DFT results

Q: What does DFT-PBEsol give for Ga₄N₃F₃ in #5?
A: The volume is 10.8 Å³/atom.

Task: estimate the SevenNet-0 (machine-learned potential) result for Zn2InAl3O8 in Cm.
Answer: lowest optical phonon at the zone centre (negative if imaginary) 94.21 cm⁻¹

Task: estimate the DFT-PBE result for WCrAl8 in C2/m.
Answer: density of states within about 0.2 eV of the Fermi level 0.417 states/eV per atom, spin polarisation near the Fermi level 7.53 % and largest spin moment on one atom 0.894 μB

Task: estimate the SevenNet-0 (machine-learned potential) result for orthorhombic nickel germanide in #62 (+2% biaxial (001) strain at constant perpendicular cell length).
Answer: energy relative to the unstrained cell 10.72 meV/atom and mean in-plane stress, positive in tension 6.026 GPa

Q: What does PET-OMat-S (machine-learned potential) give for Ta5WC2N4 in Cm (remark: without LO-TO splitting)?
A: The highest zone-center phonon frequency is 750 cm-1.

Task: estimate the LAK result for CoNi4Si10 in R-3m.
Answer: density of states within about 0.4 eV of the Fermi level 0.194 states/eV per atom

Task: estimate the PET-OMat-S (machine-learned potential) result for Li₂TaAsO₆ in #146 (+1.2% isotropic strain within the (0001) plane).
Answer: energy relative to the unstrained cell 2.163 meV/atom and mean in-plane stress, positive in tension 2.957 GPa

Q: What does DFT-PBEsol give for CrGa₂O₄ in #227 (remark: not the ground state)?
A: The net magnetic moment is 0.00 μB/atom.

Task: estimate the DFT-PBE result for Ba4Hf2ZrTiO12 in I4mm (-0.5% uniaxial strain along [100]).
Answer: mean electron effective mass 0.77 m_e

Q: What does DFT-r2SCAN give for Y₂Sc₃AlN₆ in #12?
A: The formation energy is -1.85 eV/atom.

Task: estimate the PET-OMat-S (machine-learned potential) result for ReFe₉ in #187.
Answer: bulk modulus 132 GPa

Q: What does DFT-r2SCAN give for Ge₁₁C in #156 (-0.8% isotropic strain within the (0001) plane)?
A: The volume is 20.8 Å³/atom.